First-principles data

1. wurtzite beryllium oxide, interstitial Pd diffusion, path: the lowest for long-range travel within one plane, charge 0: r²SCAN (remark: it may have changed its form; not checked against measurements) activation energy for migration under +2% biaxial strain in the (001) plane 0.763 eV